Q: What does PBEsol on HSE06 geometries give for a Re_Hf center in monoclinic HfO2 (space group P21/c, no. 14) (charge +2, spin 1/2, about C1 symmetry, nucleus: O with 1 Re at 1.86 Å and 2 Hf at 2.22 to 2.24 Å, 1.86 Å from the atom with the most spin)?
A: The ¹⁷O A_iso is 1.55 MHz, the axial component of the ¹⁷O hyperfine tensor, (A∥ − A_iso)/2 is -8.92 MHz, the ¹⁷O CQ is 4.08 MHz and the Voronoi spin population of the atom is 0.046 electrons.

Q: What does PBEsol on HSE06 geometries give for the N_O-Sr_La associate in A-type La2O3 (charge +3, spin 1/2, on the O site with 4 La at a mean 2.39 Å, about C1 symmetry, nucleus: O with 6 La at 2.60 to 2.80 Å, 3.23 Å from the atom with the most spin)?
A: The ¹⁷O A_iso is -1.12 MHz, the axial component of the ¹⁷O hyperfine tensor, (A∥ − A_iso)/2 is -1.87 MHz and the Voronoi spin population of the atom is 0.013 electrons.

Q: What does DD-PBE0 on HSE06 geometries give for the C_Al-Si_Al associate in alpha-Al2O3 (charge +1, spin 1/2, about C3 symmetry, nucleus: O with 1 C at 1.39 Å and 3 Al at 1.97 to 2.17 Å, 1.39 Å from the atom with the most spin, mean of 3 alike)?
A: The ¹⁷O A_iso is -15.9 MHz, the axial component of the ¹⁷O hyperfine tensor, (A∥ − A_iso)/2 is -13.6 MHz, the ¹⁷O CQ is -9.13 MHz and the Voronoi spin population of the atom is 0.065 electrons.

Q: What does PBEsol on HSE06 geometries give for Al on Si's site next to Ga on Si's site in alpha-quartz SiO2 (space group P3221) (charge -1, spin 1/2, about C1 symmetry, nucleus: O with 1 Al at 1.82 Å and 1 Ga at 1.90 Å, with the most spin)?
A: The ¹⁷O A_iso is -24.4 MHz, the axial component of the ¹⁷O hyperfine tensor, (A∥ − A_iso)/2 is -106 MHz, the ¹⁷O CQ is -11.1 MHz and the Voronoi spin population of the atom is 0.729 electrons.

Q: What does r²SCAN on HSE06 geometries give for Cr on Zn's site in wurtzite ZnO (space group P63mc) (charge +1, spin 3/2, about Cs symmetry, nucleus: O with 1 Cr at 1.88 Å and 3 Zn at 2.03 to 2.05 Å, 1.88 Å from the atom with the most spin) (remark: in a test radical the isotropic part was over 25% off the all-electron value)?
A: The ¹⁷O A_iso is -1.33 MHz and the axial component of the ¹⁷O hyperfine tensor, (A∥ − A_iso)/2 is 2.92 MHz.

Q: What does PBEsol on HSE06 geometries give for N on O's site next to Si on Y's site in cubic Y2O3 (space group Ia-3) (charge -1, spin 1/2, on the Y site with 6 O at a mean 2.28 Å, about C1 symmetry, nucleus: O with 4 Y at 2.22 to 2.38 Å, 2.38 Å from the atom with the most spin) (remark: this charge is never the stable one)?
A: The ¹⁷O A_iso is -16.1 MHz, the axial component of the ¹⁷O hyperfine tensor, (A∥ − A_iso)/2 is -2.53 MHz, the ¹⁷O CQ is -0.91 MHz and the Voronoi spin population of the atom is 0.054 electrons.

Q: What does HSE06 give for the F_O-Zn_In associate in c-In2O3 (charge +1, spin 1/2, on the In site with 6 O at a mean 2.19 Å, about C1 symmetry, nucleus: O with 1 Zn at 2.05 Å and 3 In at 2.24 to 2.39 Å, 2.57 Å from the atom with the most spin)?
A: The ¹⁷O A_iso is -45.5 MHz, the axial component of the ¹⁷O hyperfine tensor, (A∥ − A_iso)/2 is -66.4 MHz, the ¹⁷O CQ is -7.67 MHz, the EFG asymmetry (Vxx − Vyy)/Vzz is 0.15, the Voronoi spin population of the atom is 0.419 electrons and the s-projected spin magnetization within the atom's PAW sphere is 0.009 electrons.

Task: estimate the DD-PBE0 on HSE06 geometries result for the Ca_Al-O_N associate in aluminum nitride (AlN) (charge +1, spin 1/2, about C1 symmetry, nucleus: O with 3 Al at 1.87 to 1.89 Å and 1 Ca at 2.20 Å, part of the defect, 3.75 Å from the atom with the most spin).
Answer: ¹⁷O A_iso 0.26 MHz, axial component of the ¹⁷O hyperfine tensor, (A∥ − A_iso)/2 -0.18 MHz, ¹⁷O CQ 3.16 MHz and Voronoi spin population of the atom 0.001 electrons

Task: estimate the DD-PBE0 on HSE06 geometries result for the C_O-Ti_Zr associate in monoclinic ZrO2 (charge +1, spin 1/2, on the O site with 3 Zr at a mean 2.09 Å, about C1 symmetry, nucleus: O with 2 Zr at 2.01 to 2.03 Å and 1 Ti at 2.28 Å, 2.61 Å from the atom with the most spin) (remark: this charge is never the stable one).
Answer: ¹⁷O A_iso -9.60 MHz, axial component of the ¹⁷O hyperfine tensor, (A∥ − A_iso)/2 -4.87 MHz, ¹⁷O CQ -0.50 MHz and Voronoi spin population of the atom 0.036 electrons

Q: What does r²SCAN on HSE06 geometries give for W on Hf's site next to a vacancy of Zr in HfZrO4 (space group Pc) (polar orthorhombic phase, Hf and Zr in alternate (001) planes, charge -3, spin 1/2, about C1 symmetry, nucleus: O with 1 W at 2.06 Å, 1 Hf at 2.07 Å and 1 Zr at 2.16 Å, 2.06 Å from the atom with the most spin) (remark: in a test radical the isotropic part was over 25% off the all-electron value)?
A: The ¹⁷O A_iso is -7.19 MHz and the axial component of the ¹⁷O hyperfine tensor, (A∥ − A_iso)/2 is -5.01 MHz.

Q: What does PBEsol on HSE06 geometries give for a Re_Ga center in monoclinic Ga2O3 (charge +1, spin 3/2, on the Ga site with 6 O at a mean 2.00 Å, about Cs symmetry, nucleus: O with 2 Ga at 1.86 to 1.98 Å and 1 Re at 2.00 Å, 2.0 Å from the atom with the most spin, mean of 2 alike)?
A: The ¹⁷O A_iso is -1.43 MHz, the axial component of the ¹⁷O hyperfine tensor, (A∥ − A_iso)/2 is -3.61 MHz, the ¹⁷O CQ is 4.78 MHz and the Voronoi spin population of the atom is 0.136 electrons.

Task: estimate the PBEsol on HSE06 geometries result for As on Ge's site next to F on O's site in rutile GeO2 (space group P42/mnm) (charge +1, spin 1/2, about Cs symmetry, nucleus: O with 3 Ge at 1.87 to 1.91 Å, 4.33 Å from the atom with the most spin, mean of 2 alike) (remark: this charge is never the stable one).
Answer: ¹⁷O A_iso -17.6 MHz, axial component of the ¹⁷O hyperfine tensor, (A∥ − A_iso)/2 -1.88 MHz, ¹⁷O CQ 7.87 MHz and Voronoi spin population of the atom 0.012 electrons

Q: What does PBEsol on HSE06 geometries give for the Si_Hf-V_O associate in hafnon (HfSiO4) (charge -1, spin 1/2, about C1 symmetry, nucleus: O with 1 Si at 1.60 Å and 1 Hf at 2.06 Å, 2.42 Å from the atom with the most spin)?
A: The ¹⁷O A_iso is -29.0 MHz, the axial component of the ¹⁷O hyperfine tensor, (A∥ − A_iso)/2 is -4.53 MHz, the ¹⁷O CQ is -3.00 MHz and the Voronoi spin population of the atom is 0.039 electrons.

Q: What does PBEsol on HSE06 geometries give for a Zn_Ti center in tetragonal SrTiO3 (charge -1, spin 1/2, about C1 symmetry, nucleus: O with 2 Ti at 1.89 to 2.08 Å and 3 Sr at 2.70 to 2.79 Å, 5.1 Å from the atom with the most spin) (remark: this charge is never the stable one; some of the distortion may be the host's own)?
A: The ¹⁷O A_iso is -4.48 MHz, the axial component of the ¹⁷O hyperfine tensor, (A∥ − A_iso)/2 is -9.33 MHz and the Voronoi spin population of the atom is 0.060 electrons.

Task: estimate the PBEsol on HSE06 geometries result for an Os_Ti center in rutile (TiO2) (charge +3, spin 1/2, about D2h symmetry, nucleus: O with 3 Ti at 1.93 to 2.00 Å, 3.5 Å from the atom with the most spin, mean of 4 alike).
Answer: ¹⁷O A_iso -0.04 MHz, axial component of the ¹⁷O hyperfine tensor, (A∥ − A_iso)/2 -0.91 MHz and Voronoi spin population of the atom 0.004 electrons

Q: What does PBEsol on HSE06 geometries give for the La_Zr-N_O associate in ZrSiO4 (space group I41/amd, no. 141) (charge 0, spin 1, about Cs symmetry, nucleus: O with 1 Si at 1.63 Å and 2 Zr at 2.15 to 2.30 Å, 2.59 Å from the atom with the most spin, mean of 2 alike) (remark: the ground state is unsure)?
A: The ¹⁷O A_iso is -7.27 MHz, the axial component of the ¹⁷O hyperfine tensor, (A∥ − A_iso)/2 is -7.59 MHz, the ¹⁷O CQ is -2.02 MHz and the Voronoi spin population of the atom is 0.090 electrons.

Q: What does r²SCAN on HSE06 geometries give for the Li_Zn-W_In associate in indium gallium zinc oxide (InGaZnO4) (space group P2/m, no. 10) (Ga and Zn ordered in rows, charge +1, spin 1/2, on the In site with 6 O at a mean 2.19 Å, about C1 symmetry, nucleus: O with 1 W at 2.04 Å, 1 Zn at 2.05 Å and 2 In at 2.19 to 2.24 Å, 2.04 Å from the atom with the most spin) (remark: sensitive to the k-mesh; in a test radical the isotropic part was over 25% off the all-electron value)?
A: The ¹⁷O A_iso is -12.1 MHz and the axial component of the ¹⁷O hyperfine tensor, (A∥ − A_iso)/2 is -4.41 MHz.